Calculated properties

Q: What does LAK ΔSCF on r²SCAN geometries give for an O atom (of a hydroxyl; neighbours Zn at 2.01 Å (which has 4 O), Zn at 2.12 Å (4 O), In at 2.34 Å (5 O); H at 0.972 Å; 0.97 Å from the defect) at interstitial H (charge -1; as a hydroxyl; nearest metals Zn at 2.4 Å, Zn at 2.6 Å, In at 2.7 Å, In at 2.7 Å and Zn at 2.8 Å) in amorphous InGaZnO_x (In/Ga/Zn molar ratio 2/1/3) (remark: a learned potential made the glass; it may ionize in a larger cell; metals trap two of the electrons, and in HSE06 such forms are almost never as stable as charge +1; includes a lasting rearrangement of the glass; without the cell's charged background, about 0.2 eV higher per unit of positive charge)?
A: The O 1s core-level binding energy shift relative to the O average in the defect-free film is 1.48 eV.

Task: estimate the r²SCAN ΔSCF result for an O atom (neighbours Ga at 1.89 Å (which has 4 O), Zn at 2.06 Å (4 O), In at 2.11 Å (5 O), In at 2.54 Å (6 O); 3.25 Å from the defect) at interstitial H (charge -1; as H on metal; nearest metals Zn at 1.5 Å, Ga at 2.1 Å, In at 3.3 Å, Zn at 3.4 Å and Ga at 3.5 Å) in amorphous InGaZnO_x (In/Ga/Zn molar ratio 1/2/1) (remark: not checked against measurements; a learned potential made the glass; usually not the lowest form at this charge; includes a lasting rearrangement of the glass; without the cell's charged background, about 0.2 eV higher per unit of positive charge).
Answer: O 1s core-level binding energy shift relative to the O average in the defect-free film 0.02 eV

Q: What does r²SCAN ΔSCF give for an O atom (neighbours Ga at 1.87 Å (which has 5 O), Zn at 1.95 Å (4 O), In at 2.18 Å (6 O); 3.51 Å from the defect) at an O vacancy holding one H (charge -1; as H on metal; the missing O was bonded to 1 In, 1 Ga and 1 Zn; nearest metals In at 1.7 Å, Ga at 1.8 Å, Zn at 2.1 Å, Zn at 2.8 Å and Ga at 3.1 Å) in amorphous phase of InGaZnO4 (3 K/ps quench) (remark: not checked against measurements; a learned potential made the glass; metals trap two of the electrons, and in HSE06 such forms are almost never as stable as charge +1; without the cell's charged background, about 0.2 eV higher per unit of positive charge)?
A: The O 1s core-level binding energy shift relative to the O average in the defect-free film is -0.37 eV.

Task: estimate the HSE06 ΔSCF on r²SCAN geometries result for an O atom (neighbours Ga at 1.84 Å (which has 4 O), In at 2.13 Å (6 O), In at 2.27 Å (6 O); 3.88 Å from the defect) at an O vacancy holding one H (charge +1; as H on metal; the missing O was bonded to 1 In, 1 Ga and 1 Zn; nearest metals Ga at 1.8 Å, Zn at 2.0 Å, In at 2.5 Å, Zn at 3.3 Å and In at 3.8 Å) in amorphous In-Ga-Zn oxide (In:Ga:Zn = 5:1:6) (remark: not checked against measurements; a learned potential made the glass; without the cell's charged background, about 0.2 eV higher per unit of positive charge).
Answer: O 1s core-level binding energy shift relative to the O average in the defect-free film 0.13 eV

Task: estimate the r²SCAN ΔSCF result for an O atom (bonded to 4 Hf at 2.09 to 2.50 Å; 4.6 Å into the monoclinic HfO2(010) from the electrode's outer plane) in a stack of (010)-oriented monoclinic HfO2 between two (001)-oriented TiN electrodes with O added at an areal density of 3.7 nm⁻² (remark: atoms' shifts narrowly missed their lab check; one small model of the interface; the shift's zero is unsure by a few tenths of an eV).
Answer: O 1s peak shift towards higher binding energy from the average position in monoclinic HfO2(010) at 3 to 5.5 Å from the metal surface 0.06 eV

Task: estimate the r²SCAN ΔSCF result for an O atom (bonded to 2 Al at 1.74 to 1.79 Å and 1 Ru at 2.11 Å; 2.1 Å into the amorphous Al2O3 from the electrode's outer plane) in a stack of amorphous Al2O3 between Ru(0001) electrodes (remark: atoms' shifts narrowly missed their lab check; one small model of the interface; the stack has a lower, rebuilt form; the shift's zero is unsure by a few tenths of an eV).
Answer: EB − ⟨EB⟩ for O 1s (average taken in amorphous Al2O3, 3–5.5 Å from the metal) -0.89 eV

Q: What does r²SCAN ΔSCF on r²SCAN+rVV10 geometries give for an O atom (in C6H5CoO; bonded to C, and to Rh of the surface) of the adsorbed product of the step CoCp(CO)2 → Co(C5H5)(CO)* + CO* on bare Rh(111) (coverage 1.01 per nm²) (remark: not checked against measurements; the product may have lower forms)?
A: The core-level O 1s binding-energy shift (relative to O bonded to C in gaseous CoCp(CO)2, after adding the adsorbate-free surface's work function) is -3.17 eV, the initial-state part of the O 1s shift (relative to O bonded to C in gaseous CoCp(CO)2, after adding the adsorbate-free surface's work function) is 0.07 eV and the final-state (screening) part of the O 1s shift (relative to O bonded to C in gaseous CoCp(CO)2, after adding the adsorbate-free surface's work function) is -3.24 eV.

Q: What does HSE06 ΔSCF on r²SCAN geometries give for an O atom (neighbours Ga at 1.85 Å (which has 3 O), Zn at 1.99 Å (4 O), In at 2.17 Å (5 O); 2.41 Å from the defect) at an O vacancy (charge 0; the missing O was bonded to 1 In, 2 Ga and 1 Zn; nearest metals Ga at 1.7 Å, Ga at 1.7 Å, Zn at 1.8 Å, In at 2.7 Å and Ga at 3.2 Å) in amorphous InGaZnO_x (In/Ga/Zn molar ratio 1/3/6) (remark: not checked against measurements; a learned potential made the glass)?
A: The O 1s core-level binding energy shift relative to the O average in the defect-free film is -0.04 eV.

Q: What does LAK ΔSCF on r²SCAN geometries give for an O atom (neighbours Zn at 1.92 Å (which has 4 O), Zn at 2.08 Å (4 O), In at 2.17 Å (6 O), In at 2.24 Å (5 O); 1.94 Å from the defect) at an O vacancy (charge +2; the missing O was bonded to 2 In and 1 Zn; nearest metals Zn at 2.0 Å, In at 2.3 Å, In at 2.6 Å, Ga at 3.2 Å and Zn at 3.3 Å) in amorphous InGaZnO_x (In/Ga/Zn molar ratio 3/1/2) (remark: not checked against measurements; a learned potential made the glass; without the cell's charged background, about 0.2 eV higher per unit of positive charge)?
A: The O 1s core-level binding energy shift relative to the O average in the defect-free film is 0.56 eV.

Q: What does LAK ΔSCF on r²SCAN geometries give for an O atom (neighbours Zn at 1.90 Å (which has 4 O), Zn at 1.99 Å (4 O), In at 2.16 Å (6 O); 3.13 Å from the defect) at interstitial H (charge -1; as H on metal; nearest metals Zn at 1.7 Å, In at 1.9 Å, Zn at 2.5 Å, In at 2.9 Å and Zn at 3.2 Å) in amorphous InGaZnO_x (In/Ga/Zn molar ratio 1/1/4) (remark: not checked against measurements; a learned potential made the glass; usually not the lowest form at this charge; without the cell's charged background, about 0.2 eV higher per unit of positive charge)?
A: The O 1s core-level binding energy shift relative to the O average in the defect-free film is -1.00 eV.

Q: What does HSE06 ΔSCF on r²SCAN geometries give for N on O's site in cubic Y2O3 [Ia-3] (charge -1, atom: O with 4 Y at 2.22 to 2.36 Å, 3.0 Å from the defect) (remark: such values missed their lab check)?
A: The O 1s core-level shift (CLS) referenced to the ideal bulk crystal is -0.41 eV.

Task: estimate the PBEsol ΔSCF on r²SCAN geometries result for a hydrogen interstitial defect complexed with a substitutional phosphorus impurity at the silicon site in low quartz (SiO2) (charge 0, atom: O with 1 Si at 1.61 Å and 1 P at 1.67 Å, 1.7 Å from the defect) (remark: such values missed their lab check).
Answer: O 1s core-level shift (CLS) referenced to the ideal bulk crystal -0.51 eV

Task: estimate the HSE06 ΔSCF result for an O atom (bonded to 1 Ga at 1.90 Å, 1 In at 2.13 Å and 1 Hf at 2.17 Å; 3.6 Å from the defect's centre; 1.9 Å into the amorphous In3GaZn2O8 from the interface) at N on O's site with added H (charge +2; 1.6 Å into the amorphous In3GaZn2O8 from the interface) in a stack of a-HfO2/a-In3GaZn2O8 stack (remark: atoms' shifts narrowly missed their lab check; one small model of the interface; includes a wider rearrangement of the stack; a lower structure may be missing).
Answer: O 1s binding energy shift relative to the average inside the defect-free amorphous In3GaZn2O8 -0.15 eV

Task: estimate the HSE06 ΔSCF result for an O atom (bonded to 2 Si at 1.63 to 1.64 Å with an angle of 147°; 2.7 Å from the defect's centre; 2.7 Å into the amorphous Si4O5N2 from the interface) at a Si dangling bond (backed by three Si, a model of the Pb1 centre) with added OH (charge 0; 0.1 Å into the amorphous Si4O5N2 from the interface) in a stack of Si4O5N2-covered Si(001) (remark: atoms' shifts narrowly missed their lab check; one small model of the interface).
Answer: O 1s binding energy shift relative to the average inside the defect-free amorphous Si4O5N2 0.05 eV

Q: What does PBEsol ΔSCF on HSE06 geometries give for an O atom (bonded to 3 Al at 1.80 to 1.82 Å; 5.7 Å into the amorphous Al2O3 from the interface) in a stack of amorphous Al2O3 film on a β-Ga2O3(-201) substrate (remark: atoms' shifts narrowly missed their lab check; one small model of the interface; the glass has partly ordered; includes this model's interface dipole)?
A: The shift in the oxygen 1s binding energy from its average in the interior of the beta-Ga2O3 is 0.63 eV, the initial-state part of the O 1s shift (relative to the mean line inside the β-Ga2O3) is -0.39 eV and the final-state (screening) part of the O 1s shift (relative to the mean line inside the β-Ga2O3) is 1.02 eV.

Task: estimate the LAK ΔSCF on r²SCAN geometries result for an O atom (bonded to 4 Al at 1.78 to 1.95 Å; 3.3 Å into the amorphous Al2O3 from the electrode's outer plane) in a stack of amorphous Al2O3 between W(110) electrodes with 6.2 more O per nm² (remark: atoms' shifts narrowly missed their lab check; one small model of the interface; the stack has a lower, rebuilt form; the shift's zero is unsure by a few tenths of an eV).
Answer: EB − ⟨EB⟩ for O 1s (average taken in amorphous Al2O3, 3–5.5 Å from the metal) 0.33 eV